DFT results

BaGaKO3 (No. 12)
functional: HSE06
mean interatomic distance between gallium and its 3 nearest neighbouring atoms: 1.771 Å

CHf4N2 (No. 139)
functional: PET-OMat-S (machine-learned potential)
K0: 209 GPa

Ge3Pd4Pt2 (No. 38)
functional: HSE06
calculated band gap: 0.0 eV

InO6SbTe (No. 149)
functional: LDA
remark: doubtful: it relaxed to a cell whose proportions differ from the given one's by over 8%
K0: 62 GPa

Ba4Pt2ZnCuSb4 (Imm2), -3% uniaxial strain along [001]
functional: r2SCAN+D3(BJ)-ATM
average volume per atom: 29 Å³/atom

Mo2Ru (No. 164)
functional: PBEsol
lowest q = 0 optical phonon frequency ν_opt (minus sign if imaginary): -60.39 cm⁻¹

Cs2SnCl2I2 (I4/mmm), +1.6% biaxial strain in the (100) plane, other dimensions held
functional: HSE06
lowest q = 0 optical phonon frequency ν_opt (minus sign if imaginary): -99.09 cm⁻¹

Hf2Mo2V (No. 166)
functional: HSE06
density of states within about 0.2 eV of the Fermi energy: 0.723 states/eV per atom

Mg4PdAl (I422)
functional: EAM (force field)
average volume per atom: 21 Å³/atom

AlScZn2 (No. 123)
functional: optB86b-vdW
density of states within about 0.2 eV of the Fermi energy: 0.623 states/eV per atom
average Fermi velocity: 5.398 10⁵ m/s

Ni6TaV (No. 65), +3% [100] uniaxial strain
functional: PET-OMAD-S (machine-learned potential)
lowest q = 0 optical phonon frequency ν_opt (minus sign if imaginary): 110.0 cm⁻¹

Br5ClPb2Sr (No. 8)
functional: SCAN+rVV10
remark: doubtful
direction-averaged hole mass mh (harmonic mean): 2.918 m_0

AuCdRhY (No. 47)
functional: MACE-MPA-0 (machine-learned potential)
remark: without LO-TO splitting
highest-frequency Γ mode without LO–TO splitting: 164 cm⁻¹

Cd3ZnS3Te (P3m1)
functional: BEEF-vdW
K0: 45 GPa

GaN2Sc (No. 129)
functional: r2SCAN
ΔEf: -1.2 eV per atom

Cu4K4S3Se (No. 44), biaxial ε∥ = +1.2%, (010) plane
functional: r2SCAN
lowest q = 0 optical phonon frequency ν_opt (minus sign if imaginary): 59.90 cm⁻¹

AlN3Sc2 (No. 139), at 1.5 GPa
functional: PBEsol
remark: without LO-TO splitting
highest-frequency Γ mode without LO–TO splitting: 714 cm⁻¹

AlN2Sc (No. 115), biaxial ε∥ = +2%, (001) plane
functional: evGW0@r2SCAN
calculated Eg^dir: 4.531 eV

BaTiNb2O8 (P-3m1)
functional: PBEsol
average volume per atom: 17 Å³/atom

Nb6MoSn (Pm-3)
functional: HSE06
K0: 194 GPa

CdSnO3 (P21/m), -0.75% uniaxial strain along [010]
functional: WC
E_strain: 0.434 meV atom⁻¹
σ (uniaxial, tension positive): -1.188 GPa

Ga2GeNi9 (No. 164)
functional: mBEEF
remark: doubtful: it includes the strain energy of another functional's geometry
ΔEf: -0.3 eV per atom

Ca2LaY (No. 99)
functional: HSE06
remark: without LO-TO splitting
highest-frequency Γ mode without LO–TO splitting: 159 cm⁻¹

HfLi2Se5Sr2 (No. 12), biaxial ε∥ = -1%, (001) plane
functional: BEEF-vdW
mean in-plane normal stress in the tension-positive convention: -0.918 GPa

B3InSb4 (No. 115)
functional: MACE-MPA-0 (machine-learned potential)
remark: doubtful: it relaxed to a cell whose proportions differ from the given one's by over 8%
ΔEf: 0.3 eV per atom

GeIrMnMo (No. 44)
functional: MACE-MPA-0 (machine-learned potential)
average volume per atom: 14 Å³/atom

hexagonal SZn, +4.5% shear, axes [0001] and [11-20]
functional: WC
E_strain: 3.223 meV atom⁻¹
shear stress τ: 1.164 GPa

Ag2GaSr (No. 166), +1.6% [1-100] uniaxial strain
functional: SevenNet-0 (machine-learned potential)
lowest q = 0 optical phonon frequency ν_opt (minus sign if imaginary): 52.96 cm⁻¹

Ba2Br5 (Ibam)
functional: r2SCAN
longest Br–X distance (X = first-shell neighbor): 3.933 Å

AlAs2B3P2 (No. 35)
functional: PBEsol
lowest q = 0 optical phonon frequency ν_opt (minus sign if imaginary): 143.8 cm⁻¹

S4Sn3Te4Ti (No. 10)
functional: rVV10
average volume per atom: 28 Å³/atom

TaRu5 (Cmmm)
functional: r2SCAN+rVV10
ΔEf: -0.1 eV per atom